Computed values

LDA+SOC run on ordered Sn0.2Ge0.8 (space group I4_1/a), In-on-Sn substitution, site fraction 1/6 (remark: doubtful: it includes the strain energy of another functional's geometry) finished: substitution energy = 0.30 eV
HSE06 run on WSi, slab model of the (101) surface, with a thickness of about 11 Å finished: calculated band gap = 0.00 eV